Simulation summary

Task: estimate the LDA result for orthorhombic TiW2Al6 in C222 (under 6 GPa pressure).
Answer: average DOS within approximately ±0.2 eV of the Fermi level 0.786 states/eV per atom